Calculated properties

N2O adsorbed on Mo(110) precovered with 2.9 (CH3)3CN per nm², 1.75 nm² cell by rev-vdW-DF2 (remark: an adsorbed state may be short-lived; it may split as it lands) → d(N_ads–Mo_surf), shortest 2.09 Å, N-N bond length of the adsorbed species 1.45 Å, nitrogen–oxygen bond length in the adsorbate 1.26 Å